Calculated properties

Compound & Space group & Functional & Magnetic moment per atom [μB/atom] \\
\hline
Co$_3$AgRu$_3$ & I4mm, no. 107 & r2SCAN & 0.9 \\